Calculated properties

Calculations on cubic TiRuNiAl in No. 216 with optB86b-vdW yield a density of states within about 0.4 eV of the Fermi level of 0.697 states/eV per atom.